DFT results

ZrN in P63/mmc
functional: DFT-PBE
unit cell dimension a: 3.193 Å
length of lattice vector c: 5.681 Å
density: 6.969 g/cm³
average distance from each atom to its closest neighbor: 2.327 Å
minimum interatomic distance: 2.327 Å
experiment: ZrN (NaCl type, Fm-3m): density 7.349 g/cm³ (X-ray density)

WC-type NbN in P-6m2, C substituting for N, under +1.5% of biaxial strain in the (0001) plane, 1 in 18
functional: DFT-PBE
unit cell dimension a: 2.999 Å
length of lattice vector c: 2.868 Å
average distance from the dopant site to its 6 nearest neighbors: 2.246 Å
change in average atomic volume: -0.055 %

rhombohedral PdPtTe2 in R3m, Te-site As (next to 3 Pt), 7.14% As doping
functional: rev-vdW-DF2
unit cell dimension a: 3.986 Å
length of lattice vector c: 19.82 Å
average distance from the dopant site to its 3 nearest neighbors: 2.463 Å
change in average atomic volume: -1.213 %

tetragonal Sr2MnO4 in I4/mmm, Mn-site Cr, 1 out of 4
functional: DFT (LDA)
unit cell dimension a: 3.714 Å
length of lattice vector c: 12.29 Å
average distance from the dopant site to its 6 nearest neighbors: 1.883 Å
change in average atomic volume: 0.347 %

monoclinic In3GaSb4 in Cm
functional: DFT-PBE
unit cell dimension a: 15.32 Å
length of lattice vector b: 4.629 Å
length of lattice vector c: 7.990 Å
angle between the a and c axes of the conventional cell: 100.1 °

orthorhombic BaTiO3 in Amm2, O-site P (next to 2 Ti), 1 out of 18
functional: DFT-PBE
unit cell dimension a: 4.302 Å
length of lattice vector b: 5.884 Å
length of lattice vector c: 5.897 Å
average distance from the dopant site to its 2 nearest neighbors: 2.400 Å
change in average atomic volume: 9.713 %

PbHgSSe in P3m1
functional: DFT (LDA)
unit cell dimension a: 4.283 Å
length of lattice vector c: 7.698 Å
density: 7.046 g/cm³
average distance from each atom to its closest neighbor: 2.618 Å
mean interatomic distance between lead and its 4 nearest neighbouring atoms: 2.831 Å

orthorhombic PdAuSn8 in C222
functional: DFT-PBE
unit cell dimension a: 6.636 Å
length of lattice vector b: 11.79 Å
length of lattice vector c: 6.551 Å
density: 8.118 g/cm³
average distance from each atom to its closest neighbor: 2.842 Å
minimum interatomic distance: 2.829 Å

orthorhombic SiSn in Ama2
functional: DFT-PBEsol
unit cell dimension a: 5.244 Å
length of lattice vector b: 6.315 Å
length of lattice vector c: 10.26 Å

TiAl2 in I41/amd, Hf substituting for Ti, 1 in 8
functional: DFT-PBEsol
unit cell dimension a: 3.955 Å
length of lattice vector c: 24.23 Å
average distance from the dopant site to its 12 nearest neighbors: 2.850 Å
change in average atomic volume: 1.490 %

MgHgSeTe in R3m
functional: DFT-PBEsol
unit cell dimension a: 4.437 Å
length of lattice vector c: 43.39 Å
density: 5.811 g/cm³
average distance from each atom to its closest neighbor: 2.693 Å
minimum interatomic distance: 2.639 Å

trigonal WMoTe4 in P-3m1, Te-site P (site 2 of 4), 12.5% P doping
functional: rVV10
unit cell dimension a: 3.575 Å
length of lattice vector c: 27.85 Å
average distance from the dopant site to its 3 nearest neighbors: 2.445 Å
change in average atomic volume: -3.493 %